Crystal	Space group	System	Theory	Surface energy γ [J m-2]
Y2NiZnO6 (yttrium nickel zinc oxide)	R-3, rhombohedral	(11-20)-oriented surface, 8.1 Å film	HSE	1.18